First-principles data

r²SCAN gives crystalline TaTi on a-ZrO<sub>2</sub>, interfacial oxygen 7 nm⁻² (remark: a learned potential made the glass) a work function of the separated electrode of 4.377 eV and an unrelaxed interfacial separation energy per unit area of 2.764 J m⁻².
r²SCAN predicts that crystalline NbAlN2 on amorphous HfSiO4 with 7 O/nm² between them (remark: a learned potential made the glass) has a work function of the separated electrode of 5.427 eV.